[rev-vdW-DF2] Al(CH2CHCH2)I* → AlI* + CH2CHCH2* on Al/Ir-terminated IrAl(110) (remark: this method missed its lab check): barrier height from the adsorbed reactant to the transition state = 0.35 eV
[r2SCAN+rVV10] a 6-layer stack of MoS2 in AbA BcB AbA BcB AbA BcB stacking, sites lettered from the bottom, anions in capitals (remark: not checked against measurements): electrostatic potential offset of layer 2 relative to layer 1 (averaged over each layer's atoms, layers labelled from the bottom) = -45.3 mV, interlayer electron transfer from layer 1 up to layer 2 = 1.68 ×10¹² cm⁻², electrostatic potential offset of layer 3 relative to layer 2 (averaged over each layer's atoms, layers labelled from the bottom) = 54.4 mV, interlayer electron transfer from layer 2 up to layer 3 = -1.80 ×10¹² cm⁻², electrostatic potential offset of layer 4 relative to layer 3 (averaged over each layer's atoms, layers labelled from the bottom) = -54.3 mV, interlayer electron transfer from layer 3 up to layer 4 = 1.81 ×10¹² cm⁻²
[r2SCAN+rVV10] w-GaN:Sc with Sc at 41.7% of cation sites, (0001) film, 0% epitaxial strain, one Ga28Sc20N48 SQS supercell (remark: not checked against measurements): ε⊥^S (static, E ⊥ c) = 10.86, ε∥(0) for E ∥ c at fixed strain = 13.78
[RPBE//rev-vdW-DF2] reaction CNH2* → NH2* + C* on Si-terminated HfSi(210) (axes b < c < a): barrier height from the adsorbed reactant to the transition state = 1.45 eV
[rev-vdW-DF2] SiCl3_ad → SiCl2_ad + Cl_ad on RhSi(011) (MnP-type, Si-terminated, axes b < a < c) (remark: not checked against measurements): reaction energy for separately adsorbed reactants and products = -0.65 eV
[r2SCAN on r2SCAN+rVV10 geometries] organosilicate glass (SiCOH) with two methyl groups to three Si (modelled as Si27C18O45H54), one CO molecule, at one cell's bottleneck, centred 1.86 Å from the nearest atom of the undisturbed glass, closest contact C to H 2.44 Å (remark: not checked against measurements; the glass is a bond-switching model): percolation barrier for permeation through the glass, measured from the free gas = 0.33 eV, activation energy for diffusion, from the most stable site to the top of the easiest path through the glass = 0.38 eV
[HSE06 on r2SCAN geometries] non-crystalline In–Ga–Zn oxide with [In]:[Ga]:[Zn] = 2:1:1, Zn atom (bonded to 4 O at 1.94 to 2.09 Å), melt-quench model no. 5, without defects (remark: such values missed their lab check; a learned potential made the glass): ⁶⁷Zn quadrupolar coupling constant C_Q = 21.3 MHz
[B3LYP-D4/C-PCM] second transition state in the aqueous cleavage of the Si-N bond of Si(NHSiH3)2(OH)-NHSiH3 (a cluster model of silicon nitride) by F⁻ with NH4⁺, 3 further explicit waters, etchant at 1 mol/L, its parts already together, associative path; at this point: Si-N breaks: r(Si–N_leaving) = 2.615 Å, magnitude of the unstable-mode frequency = 85 cm⁻¹
[hybrid DFT (HSE06)] N_O in amorphous In-Ga-Zn-O (In:Ga:Zn = 4:2:3), O site, original bond lengths 1.85 Å (Ga), 2.09 Å (In), 2.14 Å (In) (remark: a learned potential made the glass; not checked against measurements, and a related check on crystals missed; the RPA puts such levels lower in energy; one site in one model; includes a lasting rearrangement of the glass): (+1/−1) thermodynamic transition level below the conduction band edge = 0.76 eV
[ωB97X-D3(BJ)] gaseous InCl(NMe2)2⁺, doublet, cation of: chlorobis(dimethylamido)indium: ZPE = 4.466 eV
[HSE06//r2SCAN+rVV10] isolated Co_ad on Cl:Si(100)-(2×1) (one Si–Cl bond per dimer atom) (remark: the same calculation in r2SCAN+rVV10 missed its lab check on barriers; it lies within the top layers, so is no ordinary adatom; may depend on the cell and k-mesh; functionals disagree on its spin): adatom migration barrier for hopping in the most favorable direction = 0.560 eV
[HSE06-D3(BJ)//r2SCAN+rVV10] β-Si3N4(0001) with 6.0 NH2 and 6.0 NH per nm², reaction Mo(CO)6 → Mo(CO)5* + CO (neutral ligand's displacement), 1.50 nm² cell (remark: not checked against measurements): Ea (relative to the adsorbed state) = 1.37 eV, energy of the transition state above the separated reactants = 0.88 eV, reverse activation energy from the adsorbed products = 0.86 eV, maximum uphill energy along the full pathway through desorption, from any state to any later one = 1.37 eV
[RPBE//r2SCAN+rVV10] AlN(10-10), with one NH2 on each top Al and one H on each top N, reaction N-AlMe2* + N2H4 → N-AlMe(NHNH2)* + CH4 (co-reactant's ligand exchange; following N-H* + AlMe3 → N-AlMe2* + CH4; the grafted Al is bonded to one N and one NH2 of the surface), 0.93 nm² cell (remark: not checked against measurements): E_ads before reaction (negative = bound) = 0.17 eV, reaction energy after desorption of the gaseous product, relative to the separated reactants = -0.80 eV, reaction energy for the lowest-energy site found, between separated reactants and separated products = -0.96 eV, E_rxn with the gaseous product still adsorbed, relative to the separated reactants = -0.72 eV, energy of desorption of the gaseous product = -0.08 eV
[DFT (PBEsol)] o-HfO2 (Pca2₁, polar), (101) film, biaxial in-plane strain of -2% (remark: not checked against measurements): a-axis lattice constant = 5.227 Å, lattice constant b = 4.917 Å, c = 5.035 Å
[RPBE//rev-vdW-DF2] surface reaction CH3CCH3* → CH3CCH2* + H* on the Al-terminated γ-TiAl(110) surface (remark: not checked against measurements): reaction energy for separately adsorbed reactants and products = -0.11 eV
[DFT (r2SCAN)] baddeleyite (ZrO2), Ba substitutional on Zr, q = -2 (remark: such values missed their lab check; HSE06 may give another structure): initial-state chemical shift of the oxygen 1s binding energy for one atom 3.5 Å from the centre of the defect, referenced to the perfect lattice = -0.21 eV, initial-state ΔEB(O 1s), defective minus perfect crystal, for a single atom 3.6 Å from the defect centre (lower signed value of 2 site types there) = -0.26 eV, initial-state O 1s core-level shift (CLS, binding-energy scale) from pristine bulk for one atom in the shell 3.6 Å from the defect center, higher in value of the shell's 2 site classes = -0.17 eV, initial-state chemical shift of the oxygen 1s binding energy for one atom 4.7 Å from the centre of the defect, referenced to the perfect lattice = -0.75 eV